r2SCAN predicts that the (0001) surface of Sc2Al (P63/mmc) has a surface energy of 1.50 J/m2.
the study of doping limits (r2SCAN+rVV10, against HSE06's band edges) gives Ti(CO3)2 (P2_1/c, no. 14) a n-type doping limit below the conduction-band bottom of -0.62 eV.
r2SCAN+rVV10 predicts that the neutral Sn vacancy (V_Sn) in Li3AgSn (R3m, no. 160) has a change of the net moment by a vacancy of 0.00 μB.
r2SCAN gives β1-Mg3In(0001) a surface energy of 0.55 J/m2.
r2SCAN+U gives BaSr7Mn2Ti6O24 (Amm2, no. 38) a shear modulus of 118 GPa and a Young's modulus of 291 GPa.
r2SCAN gives Bi2Ge2O7 (C2/m) a density-of-states mass of the electrons of 0.55 mₑ, a density-of-states mass of the holes of 2.34 mₑ, an electrons' least distance to the next band, among the states near their edge of 1.80 eV, an electron mass in the lightest direction of 0.40 mₑ, an electron mass in the heaviest direction of 0.88 mₑ and a distance from the electrons' edge to the other spin's of 0.00 eV.
r2SCAN+U predicts that PbCeV2O8 (I-4m2, no. 119) has a volume of 14.6 Å³/atom.
r2SCAN+rVV10 predicts that G-type La2Si2O7 has a density of 4.76 g/cm³, an energy above competing phases of 16 meV/atom and a cohesive energy of 6.98 eV/atom. Experimentally, it has a density of 4.85 g/cm³ (monoclinic).
r2SCAN gives CaRh2Si2(105) (I4/mmm, no. 139) a surface energy of 1.46 J/m2.
HSE06+D3 gives Hg3BeS4 (I-42m) a calculated least direct gap of 1.48 eV, a calculated band gap with spin-orbit coupling of 1.48 eV, a density of 7.15 g/cm³ and an energy above competing phases of 29 meV/atom.
r2SCAN+rVV10 gives ScPtZn (Cmcm, no. 63) a density of 10.00 g/cm³, an energy above competing phases of -64 meV/atom, a cohesive energy of 5.00 eV/atom and a states at Fermi level of 0.44 per eV per atom.
r2SCAN predicts that NaLuTi2O6 (Pmc21) has a hole self-trapping energy of 0.63 eV and a depth of the self-trapped hole's level of 1.75 eV.